Simulation summary

rVV10 gives C10H6Cl2AuI4N2 (space group P-1) a N(E) within ~0.4 eV of E_F of 0.113 states/eV per atom.